DFT results

Task: estimate the r²SCAN+rVV10 result for Zr_Ge in Ge4SeS3 [No. 2] (ordered alloy, Wyckoff position 2i with 2 S and 1 Se neighbors at an average distance of 2.48 Å).
Answer: Bader charge of the Zr atom in charge state +2 2.06 e and Bader charge of the Zr atom in charge state +1 1.83 e

Q: What does r²SCAN+rVV10 give for a top Zr atom (originally bonded to 6 F) carrying 3 dmae (the surface has 3 F fewer; dmae = 2-dimethylaminoethoxide) on beta-ZrF4 (100) (1.54 nm² surface cell) (remark: a state may be metastable)?
A: The Bader charge of the Zr atom is 2.76 e, the total Bader charge of the ligands is -1.53 e, the outward displacement of the Zr atom is 0.32 angstrom, the shortest surface bond of the Zr atom is 2.10 angstrom and the number of bonds anchoring the zirconium atom to the surface that remain is 4.